Relaxed structures from a DFT study of the etch step (*O)3SiF + HCl(g) → (*O)2SiClF + *OH (HCl breaking the Si-O back bond) on α-cristobalite SiO2(101) with 4.9 NH2 per nm²

They can include metastable forms, forms that only their symmetry keeps from distorting, and reference structures, such as a clean host or a free molecule. Many lattices were held, and may come from another functional. Learned potentials proposed many of the starting structures, and made any amorphous part.

A slab (1 Cl, 1 F, 23 H, 7 N, 56 O and 32 Si atoms), relaxed in r2SCAN+rVV10 with the first 40 atoms held:
120
Lattice="12.8567 0 0 -2.0524 12.6918 0 0 0 22.5" pbc="T T F"
H 7.08 2.814 6
H 3.353 5.987 6
H -0.375 9.16 6
H 8.755 12.333 6
H 1.73 0.184 6.474
H 10.859 3.357 6.474
H 7.132 6.53 6.474
H 3.405 9.703 6.474
O 5.86 1.102 7.332
O 2.133 4.275 7.332
O 11.262 7.448 7.332
O 7.535 10.621 7.332
Si 6.589 2.542 7.355
Si 2.862 5.715 7.355
Si -0.866 8.888 7.355
Si 8.264 12.061 7.355
Si 2.254 0.295 7.843
O 9.267 0.518 7.774
Si 11.383 3.467 7.843
O 5.539 3.691 7.774
Si 7.656 6.64 7.843
O 1.812 6.864 7.774
Si 3.929 9.813 7.843
O 10.941 10.037 7.774
O 0 2.816 7.898
O 9.129 5.989 7.898
O 5.402 9.162 7.898
O 1.675 12.335 7.898
Si 5.232 0.017 8.345
O 2.383 1.84 8.29
Si 1.505 3.19 8.345
O 11.512 5.013 8.29
Si 10.634 6.363 8.345
O 7.785 8.186 8.29
Si 6.907 9.536 8.345
O 4.058 11.358 8.29
O 7.806 2.577 8.414
O 4.078 5.75 8.414
O 0.351 8.923 8.414
O 9.481 12.096 8.414
Si 9.103 1.72 8.847
Si 5.373 4.889 8.849
Si 10.779 11.241 8.849
O 10.408 2.673 8.865
O 6.678 5.847 8.868
Si 1.653 8.067 8.851
O 2.957 9.022 8.866
O -0.771 12.19 8.868
O 5.284 0.647 9.83
O 1.569 3.819 9.824
O 10.648 6.978 9.848
O 6.924 10.191 9.819
O 8.9 1.126 10.334
O 5.149 4.289 10.331
O 1.47 7.499 10.348
O 10.563 10.675 10.351
Si 4.672 0.418 11.303
O 0.173 2.177 11.315
Si 0.964 3.589 11.297
Si 10.108 6.693 11.343
O 5.616 8.489 11.327
Si 6.343 9.925 11.29
O 1.852 11.692 11.323
O 9.334 5.285 11.368
O 3.655 1.617 11.647
O -0.029 4.81 11.626
O 5.296 11.076 11.711
Si 9.501 1.317 11.826
Si 5.752 4.437 11.824
O 9.063 7.88 11.755
Si -1.669 10.861 11.835
O 10.966 0.648 11.927
O 7.213 3.76 11.897
Si 2.036 7.677 11.855
O -0.214 10.188 11.912
O 3.519 7.04 11.98
O 5.889 5.998 12.228
O 9.614 2.861 12.259
O 2.155 9.23 12.291
O 7.584 9.997 12.333
O -1.569 12.406 12.289
O 5.878 0.449 12.394
Si 12.471 1.085 12.373
O 2.152 3.606 12.393
Si 8.697 4.201 12.399
O 11.292 6.741 12.435
Si 5.056 7.37 12.361
Si 1.292 10.6 12.388
Si 8.89 9.142 12.719
O 8.5 0.526 12.831
Si 3.454 2.736 12.813
Si -0.234 5.891 12.826
Si 5.138 12.294 12.761
O 4.768 3.689 12.87
O 1.047 6.893 12.854
O 10.186 10.07 12.858
N -0.22 1.746 13.933
N 8.58 4.862 13.942
N 5.36 7.966 13.946
N 1.437 11.255 13.932
H 12.325 2.709 14.062
H 1.313 12.247 14.103
H 4.947 8.866 14.174
F 4.964 11.665 14.204
N 3.198 2.004 14.324
N -0.452 5.094 14.306
H 7.548 8.121 14.334
H 9.325 5.37 14.418
N 8.485 8.559 14.365
H 2.231 1.911 14.614
H 8.014 4.389 14.632
H 12.337 1.186 14.72
H 5.151 7.321 14.7
H 0.398 4.854 14.802
H 1.295 10.705 14.764
H 9.192 7.861 14.87
H 11.758 5.556 14.954
H 8.407 9.343 15.013
H 3.81 2.203 15.099
Cl 10.242 6.869 15.959

A slab (1 Cl, 1 F, 23 H, 7 N, 56 O and 32 Si atoms), relaxed in r2SCAN+rVV10 with the first 40 atoms held:
120
Lattice="12.8567 0 0 -2.0524 12.6918 0 0 0 22.5" pbc="T T F"
H 7.08 2.814 6
H 3.353 5.987 6
H -0.375 9.16 6
H 8.755 12.333 6
H 1.73 0.184 6.474
H 10.859 3.357 6.474
H 7.132 6.53 6.474
H 3.405 9.703 6.474
O 5.86 1.102 7.332
O 2.133 4.275 7.332
O 11.262 7.448 7.332
O 7.535 10.621 7.332
Si 6.589 2.542 7.355
Si 2.862 5.715 7.355
Si -0.866 8.888 7.355
Si 8.264 12.061 7.355
Si 2.254 0.295 7.843
O 9.267 0.518 7.774
Si 11.383 3.467 7.843
O 5.539 3.691 7.774
Si 7.656 6.64 7.843
O 1.812 6.864 7.774
Si 3.929 9.813 7.843
O 10.941 10.037 7.774
O 0 2.816 7.898
O 9.129 5.989 7.898
O 5.402 9.162 7.898
O 1.675 12.335 7.898
Si 5.232 0.017 8.345
O 2.383 1.84 8.29
Si 1.505 3.19 8.345
O 11.512 5.013 8.29
Si 10.634 6.363 8.345
O 7.785 8.186 8.29
Si 6.907 9.536 8.345
O 4.058 11.358 8.29
O 7.806 2.577 8.414
O 4.078 5.75 8.414
O 0.351 8.923 8.414
O 9.481 12.096 8.414
Si 10.778 11.237 8.846
Si 9.106 1.721 8.851
O 10.408 2.675 8.865
Si 5.376 4.891 8.853
O 6.679 5.847 8.867
Si 1.649 8.068 8.853
O 2.955 9.022 8.868
O -0.771 12.189 8.866
O 5.304 0.647 9.827
O 1.528 3.811 9.833
O 10.654 7.005 9.823
O 6.924 10.16 9.835
O 5.167 4.312 10.348
O 10.568 10.629 10.322
O 8.911 1.152 10.35
O 1.443 7.541 10.368
Si 4.643 0.418 11.267
Si 0.914 3.609 11.313
O 9.272 5.35 11.319
Si 10.047 6.772 11.298
O 5.541 8.487 11.327
Si 6.334 9.896 11.308
O 1.814 11.683 11.269
O 0.075 2.23 11.357
O 3.611 1.608 11.575
O -0.054 4.856 11.641
O 9.011 7.96 11.651
O 5.288 11.086 11.673
Si -1.754 10.849 11.832
Si 9.475 1.341 11.859
Si 5.727 4.461 11.861
Si 1.998 7.688 11.881
O 10.93 0.679 12.02
O 7.207 3.835 11.98
O 3.463 7.036 12.003
O -0.275 10.188 11.97
O -1.579 12.415 12.158
O 9.576 2.889 12.301
O 5.815 6.011 12.315
O 2.128 9.258 12.333
Si 1.232 10.595 12.302
O 5.801 0.398 12.404
Si 12.467 1.075 12.404
O 2.129 3.596 12.386
Si 8.724 4.267 12.392
O 11.246 6.805 12.377
Si 4.995 7.401 12.401
O 7.499 9.928 12.415
Si 5.107 12.282 12.732
O 8.425 0.565 12.832
Si 3.421 2.703 12.771
Si -0.301 5.955 12.815
Si 8.835 9.088 12.816
O 10.105 10.082 12.825
O 4.737 3.648 12.857
O 0.991 6.941 12.894
N 8.93 4.934 13.942
N 1.307 11.349 13.925
H 1.439 12.377 13.917
N -0.071 1.586 13.981
N 5.232 8.04 13.962
H 8.79 5.933 14.08
H 5.008 9.011 14.138
N 3.213 1.844 14.232
F 4.882 11.628 14.165
H -0.376 2.493 14.311
N -0.549 5.217 14.322
N 8.67 8.367 14.346
H 2.237 1.679 14.481
H 2.048 10.964 14.509
H 11.336 5.086 14.586
H 0.31 11.269 14.553
H -0.035 0.876 14.71
H 7.717 8.269 14.678
H 8.618 4.416 14.752
H 4.978 7.475 14.76
H 3.736 2.138 15.045
H 0.011 5.501 15.111
H 9.276 8.719 15.077
Cl -1.082 11.391 15.506

A slab (1 Cl, 1 F, 23 H, 7 N, 56 O and 32 Si atoms), relaxed in r2SCAN+rVV10 with the first 40 atoms held:
120
Lattice="12.8567 0 0 -2.0524 12.6918 0 0 0 22.5" pbc="T T F"
H 7.08 2.814 6
H 3.353 5.987 6
H -0.375 9.16 6
H 8.755 12.333 6
H 1.73 0.184 6.474
H 10.859 3.357 6.474
H 7.132 6.53 6.474
H 3.405 9.703 6.474
O 5.86 1.102 7.332
O 2.133 4.275 7.332
O 11.262 7.448 7.332
O 7.535 10.621 7.332
Si 6.589 2.542 7.355
Si 2.862 5.715 7.355
Si -0.866 8.888 7.355
Si 8.264 12.061 7.355
Si 2.254 0.295 7.843
O 9.267 0.518 7.774
Si 11.383 3.467 7.843
O 5.539 3.691 7.774
Si 7.656 6.64 7.843
O 1.812 6.864 7.774
Si 3.929 9.813 7.843
O 10.941 10.037 7.774
O 0 2.816 7.898
O 9.129 5.989 7.898
O 5.402 9.162 7.898
O 1.675 12.335 7.898
Si 5.232 0.017 8.345
O 2.383 1.84 8.29
Si 1.505 3.19 8.345
O 11.512 5.013 8.29
Si 10.634 6.363 8.345
O 7.785 8.186 8.29
Si 6.907 9.536 8.345
O 4.058 11.358 8.29
O 7.806 2.577 8.414
O 4.078 5.75 8.414
O 0.351 8.923 8.414
O 9.481 12.096 8.414
Si 9.104 1.719 8.844
Si 5.378 4.89 8.849
Si 10.779 11.24 8.848
O 10.407 2.674 8.866
O 6.677 5.853 8.867
Si 1.648 8.067 8.851
O 2.959 9.014 8.869
O -0.772 12.192 8.865
O 5.27 0.635 9.836
O 1.551 3.835 9.819
O 10.629 6.987 9.834
O 6.969 10.175 9.831
O 8.902 1.107 10.323
O 5.182 4.308 10.342
O 10.567 10.665 10.337
O 1.439 7.506 10.355
Si 4.66 0.414 11.312
O 0.149 2.195 11.305
Si 0.943 3.603 11.294
Si 10.054 6.769 11.328
O 5.545 8.512 11.254
Si 6.365 9.919 11.294
O 1.828 11.69 11.345
O 9.256 5.366 11.391
O -0.069 4.812 11.628
O 3.658 1.626 11.655
O 9.044 7.974 11.702
O 5.328 11.098 11.674
Si 9.509 1.308 11.808
Si 5.763 4.47 11.846
Si -1.713 10.864 11.836
O 10.968 0.636 11.933
Si 1.961 7.684 11.872
O -0.256 10.177 11.949
O 7.231 3.835 11.975
O 3.449 7.038 12.01
O 9.644 2.865 12.189
O 5.87 6.057 12.215
Si 4.988 7.388 12.25
O -1.548 12.422 12.237
O 2.103 9.226 12.331
O 5.874 0.432 12.393
Si 12.478 1.084 12.359
O 2.141 3.617 12.378
Si 8.76 4.206 12.41
O 11.28 6.798 12.374
Si 1.244 10.613 12.411
O 7.481 9.863 12.453
Si 5.15 12.295 12.743
O 8.492 0.558 12.827
Si 3.449 2.759 12.809
Si -0.297 5.909 12.808
O 10.106 10.157 12.85
O 4.749 3.73 12.858
O 1.008 6.877 12.891
Si 8.879 9.101 12.868
N -0.193 1.732 13.92
N 5.149 8.069 13.914
N 9.002 4.666 14.027
H 5.738 8.905 13.956
N 1.402 11.274 13.952
H -0.389 2.722 14.063
H 1.345 12.276 14.107
F 4.985 11.633 14.173
N 3.221 2.032 14.327
N -0.568 5.145 14.302
H 4.251 8.324 14.324
H 8.385 5.378 14.421
N 8.79 8.49 14.423
H 2.254 1.911 14.609
H 11.307 5.091 14.568
H 5.663 7.328 14.624
H 12.349 1.193 14.715
H 8.991 3.885 14.675
H 8.15 7.781 14.776
H 1.178 10.755 14.786
H 3.798 2.331 15.1
H 0.012 5.389 15.091
H 9.376 8.862 15.151
Cl 6.596 6.289 15.659

A slab (1 F, 22 H, 7 N, 56 O and 32 Si atoms), relaxed in r2SCAN+rVV10 with the first 40 atoms held:
118
Lattice="12.8567 0 0 -2.0524 12.6918 0 0 0 22.5" pbc="T T F"
H 7.08 2.814 6
H 3.353 5.987 6
H -0.375 9.16 6
H 8.755 12.333 6
H 1.73 0.184 6.474
H 10.859 3.357 6.474
H 7.132 6.53 6.474
H 3.405 9.703 6.474
O 5.86 1.102 7.332
O 2.133 4.275 7.332
O 11.262 7.448 7.332
O 7.535 10.621 7.332
Si 6.589 2.542 7.355
Si 2.862 5.715 7.355
Si -0.866 8.888 7.355
Si 8.264 12.061 7.355
Si 2.254 0.295 7.843
O 9.267 0.518 7.774
Si 11.383 3.467 7.843
O 5.539 3.691 7.774
Si 7.656 6.64 7.843
O 1.812 6.864 7.774
Si 3.929 9.813 7.843
O 10.941 10.037 7.774
O 0 2.816 7.898
O 9.129 5.989 7.898
O 5.402 9.162 7.898
O 1.675 12.335 7.898
Si 5.232 0.017 8.345
O 2.383 1.84 8.29
Si 1.505 3.19 8.345
O 11.512 5.013 8.29
Si 10.634 6.363 8.345
O 7.785 8.186 8.29
Si 6.907 9.536 8.345
O 4.058 11.358 8.29
O 7.806 2.577 8.414
O 4.078 5.75 8.414
O 0.351 8.923 8.414
O 9.481 12.096 8.414
Si 9.105 1.721 8.846
O 10.409 2.674 8.867
Si 5.376 4.892 8.852
O 6.681 5.847 8.867
Si 1.648 8.066 8.852
O 2.956 9.018 8.868
Si 10.778 11.238 8.852
O -0.773 12.191 8.867
O 5.278 0.642 9.833
O 1.546 3.827 9.823
O 10.677 6.999 9.824
O 6.927 10.17 9.83
O 8.905 1.148 10.343
O 10.559 10.668 10.347
O 5.174 4.32 10.35
O 1.441 7.498 10.351
Si 4.662 0.402 11.302
O 0.175 2.161 11.319
Si 0.946 3.584 11.297
O 9.283 5.348 11.316
Si 10.074 6.76 11.296
O 5.582 8.487 11.332
Si 6.357 9.905 11.31
O 1.843 11.674 11.32
O 3.642 1.602 11.645
O -0.084 4.778 11.638
O 9.054 7.961 11.642
O 5.317 11.083 11.705
Si 9.491 1.334 11.84
Si -1.703 10.827 11.844
Si 5.747 4.474 11.856
Si 2.01 7.659 11.858
O -0.233 10.173 11.92
O 10.953 0.672 11.969
O 7.223 3.833 11.968
O 3.485 7.009 11.961
O 9.605 2.885 12.279
O 5.853 6.024 12.312
O 2.124 9.206 12.315
O -1.59 12.38 12.286
O 5.866 0.434 12.394
Si 12.478 1.069 12.38
O 2.147 3.61 12.377
Si 8.74 4.253 12.377
O 11.269 6.773 12.383
Si 5.003 7.399 12.384
O 7.556 9.947 12.388
Si 1.272 10.588 12.386
O 8.476 0.56 12.841
Si 3.444 2.732 12.8
Si -0.282 5.903 12.796
Si 8.867 9.083 12.803
Si 5.138 12.29 12.757
O 4.76 3.68 12.867
O 1.025 6.861 12.868
O 10.172 10.041 12.869
N -0.167 1.727 13.94
N 8.948 4.904 13.94
N 1.424 11.256 13.927
N 5.199 8.048 13.954
H -0.36 2.719 14.069
H 8.754 5.894 14.075
H 4.896 9.006 14.096
H 1.309 12.25 14.091
F 4.963 11.664 14.202
N 3.189 1.998 14.313
N -0.534 5.157 14.307
N 8.613 8.343 14.316
H 2.215 1.887 14.579
H 11.347 5.056 14.573
H 7.642 8.271 14.602
H 12.34 1.202 14.729
H 8.608 4.37 14.728
H 4.879 7.482 14.73
H 1.291 10.714 14.765
H 3.765 2.261 15.097
H 0.036 5.436 15.092
H 9.211 8.59 15.09

A slab (1 Cl, 1 F, 23 H, 7 N, 56 O and 32 Si atoms), relaxed in r2SCAN+rVV10 with the first 40 atoms held:
120
Lattice="12.8567 0 0 -2.0524 12.6918 0 0 0 22.5" pbc="T T F"
H 7.08 2.814 6
H 3.353 5.987 6
H -0.375 9.16 6
H 8.755 12.333 6
H 1.73 0.184 6.474
H 10.859 3.357 6.474
H 7.132 6.53 6.474
H 3.405 9.703 6.474
O 5.86 1.102 7.332
O 2.133 4.275 7.332
O 11.262 7.448 7.332
O 7.535 10.621 7.332
Si 6.589 2.542 7.355
Si 2.862 5.715 7.355
Si -0.866 8.888 7.355
Si 8.264 12.061 7.355
Si 2.254 0.295 7.843
O 9.267 0.518 7.774
Si 11.383 3.467 7.843
O 5.539 3.691 7.774
Si 7.656 6.64 7.843
O 1.812 6.864 7.774
Si 3.929 9.813 7.843
O 10.941 10.037 7.774
O 0 2.816 7.898
O 9.129 5.989 7.898
O 5.402 9.162 7.898
O 1.675 12.335 7.898
Si 5.232 0.017 8.345
O 2.383 1.84 8.29
Si 1.505 3.19 8.345
O 11.512 5.013 8.29
Si 10.634 6.363 8.345
O 7.785 8.186 8.29
Si 6.907 9.536 8.345
O 4.058 11.358 8.29
O 7.806 2.577 8.414
O 4.078 5.75 8.414
O 0.351 8.923 8.414
O 9.481 12.096 8.414
Si 10.778 11.237 8.846
Si 9.106 1.721 8.85
O 10.409 2.675 8.865
Si 5.376 4.891 8.853
O 6.679 5.847 8.867
Si 1.649 8.068 8.853
O 2.955 9.022 8.868
O -0.771 12.189 8.866
O 5.302 0.645 9.827
O 1.534 3.812 9.832
O 10.653 7.004 9.823
O 6.925 10.159 9.836
O 5.168 4.313 10.349
O 10.567 10.633 10.323
O 8.911 1.152 10.35
O 1.442 7.543 10.37
Si 4.641 0.42 11.269
Si 0.915 3.611 11.309
O 9.266 5.353 11.318
Si 10.045 6.773 11.298
O 5.535 8.49 11.327
Si 6.331 9.896 11.308
O 1.812 11.684 11.275
O 0.074 2.232 11.35
O 3.611 1.613 11.573
O -0.051 4.861 11.628
O 9.013 7.963 11.652
O 5.288 11.09 11.671
Si 11.1 10.855 11.834
Si 9.474 1.343 11.859
Si 5.725 4.465 11.862
Si 1.993 7.689 11.884
O 10.929 0.682 12.021
O 7.204 3.839 11.985
O 3.458 7.037 12.007
O -0.279 10.192 11.973
O -1.582 12.42 12.162
O 9.574 2.892 12.299
O 5.811 6.015 12.315
O 2.122 9.258 12.339
Si 1.228 10.597 12.307
O 5.8 0.401 12.405
Si 12.466 1.082 12.402
O 2.124 3.596 12.388
Si 8.722 4.269 12.393
O 11.243 6.801 12.379
Si 4.991 7.404 12.403
O 7.494 9.925 12.419
Si 5.106 12.285 12.731
O 8.424 0.568 12.833
Si 3.419 2.706 12.771
Si -0.303 5.949 12.811
Si 8.834 9.09 12.818
O 10.1 10.09 12.826
O 4.734 3.652 12.857
O 0.986 6.939 12.896
N 8.935 4.934 13.943
N 1.3 11.348 13.93
H 1.439 12.375 13.922
N -0.073 1.607 13.975
N 5.227 8.047 13.963
H 8.797 5.933 14.082
H 5.017 9.023 14.132
N 3.216 1.844 14.231
F 4.882 11.629 14.163
H -0.367 2.525 14.286
N -0.554 5.187 14.306
N 8.676 8.372 14.35
H 2.243 1.68 14.488
H 2.036 10.958 14.516
H 11.33 5.068 14.571
H 0.297 11.274 14.558
H -0.056 0.909 14.715
H 7.726 8.273 14.688
H 8.623 4.416 14.752
H 4.96 7.491 14.763
H 3.749 2.13 15.04
H 0.014 5.444 15.098
H 9.287 8.723 15.076
Cl -1.091 11.399 15.508

A slab (1 F, 22 H, 7 N, 56 O and 32 Si atoms), relaxed in r2SCAN+rVV10 with the first 40 atoms held:
118
Lattice="12.8567 0 0 -2.0524 12.6918 0 0 0 22.5" pbc="T T F"
H 7.08 2.814 6
H 3.353 5.987 6
H -0.375 9.16 6
H 8.755 12.333 6
H 1.73 0.184 6.474
H 10.859 3.357 6.474
H 7.132 6.53 6.474
H 3.405 9.703 6.474
O 5.86 1.102 7.332
O 2.133 4.275 7.332
O 11.262 7.448 7.332
O 7.535 10.621 7.332
Si 6.589 2.542 7.355
Si 2.862 5.715 7.355
Si -0.866 8.888 7.355
Si 8.264 12.061 7.355
Si 2.254 0.295 7.843
O 9.267 0.518 7.774
Si 11.383 3.467 7.843
O 5.539 3.691 7.774
Si 7.656 6.64 7.843
O 1.812 6.864 7.774
Si 3.929 9.813 7.843
O 10.941 10.037 7.774
O 0 2.816 7.898
O 9.129 5.989 7.898
O 5.402 9.162 7.898
O 1.675 12.335 7.898
Si 5.232 0.017 8.345
O 2.383 1.84 8.29
Si 1.505 3.19 8.345
O 11.512 5.013 8.29
Si 10.634 6.363 8.345
O 7.785 8.186 8.29
Si 6.907 9.536 8.345
O 4.058 11.358 8.29
O 7.806 2.577 8.414
O 4.078 5.75 8.414
O 0.351 8.923 8.414
O 9.481 12.096 8.414
Si 9.105 1.721 8.847
O 10.409 2.674 8.867
Si 5.376 4.892 8.852
O 6.681 5.847 8.868
Si 1.649 8.066 8.852
O 2.957 9.017 8.867
Si 10.778 11.238 8.852
O -0.773 12.191 8.867
O 5.276 0.647 9.83
O 1.542 3.824 9.825
O 10.675 7 9.824
O 6.931 10.167 9.832
O 8.905 1.147 10.345
O 5.174 4.315 10.348
O 10.56 10.671 10.348
O 1.442 7.502 10.352
Si 4.648 0.383 11.29
O 0.164 2.16 11.323
Si 0.943 3.579 11.299
O 9.296 5.337 11.315
Si 10.078 6.755 11.297
O 5.591 8.472 11.33
Si 6.362 9.892 11.311
O 1.838 11.649 11.274
O 3.623 1.575 11.649
O -0.081 4.776 11.647
O 9.05 7.949 11.648
O 5.313 11.063 11.707
Si 9.484 1.327 11.844
Si -1.703 10.829 11.847
Si 5.746 4.457 11.855
Si 2.019 7.657 11.856
O -0.228 10.188 11.921
O 10.946 0.664 11.977
O 7.227 3.825 11.964
O 3.492 7.002 11.953
O 9.599 2.874 12.292
O 5.851 6.005 12.321
O 2.147 9.206 12.312
O -1.593 12.38 12.295
O 5.85 0.409 12.387
Si 12.47 1.067 12.386
O 2.147 3.598 12.376
Si 8.742 4.249 12.378
O 11.276 6.776 12.379
Si 5.009 7.385 12.381
O 7.558 9.94 12.391
Si 1.281 10.579 12.372
Si 5.127 12.277 12.747
O 8.464 0.546 12.839
Si 3.44 2.713 12.799
Si -0.276 5.907 12.799
Si 8.87 9.075 12.805
O 4.763 3.652 12.86
O 1.033 6.863 12.867
O 10.173 10.034 12.865
N -0.177 1.729 13.943
N 8.946 4.909 13.936
N 1.389 11.208 13.939
N 5.207 8.036 13.95
H -0.362 2.722 14.074
H 8.767 5.903 14.067
H 4.914 8.994 14.101
H 1.269 12.202 14.108
F 4.931 11.649 14.194
N 3.184 1.987 14.316
N -0.53 5.17 14.315
N 8.623 8.339 14.322
H 2.211 1.866 14.58
H 11.35 5.072 14.577
H 7.652 8.259 14.605
H 2.06 10.814 14.58
H 12.336 1.205 14.736
H 8.602 4.386 14.73
H 4.911 7.467 14.732
H 3.756 2.256 15.101
H 0.031 5.468 15.099
H 9.208 8.619 15.095
